DFT results

With PET-OMat-S (machine-learned potential), we obtain for Ta2BeNb3 (R-3m) a lowest optical phonon frequency at Γ (imaginary shown as negative) of 90.05 cm⁻¹.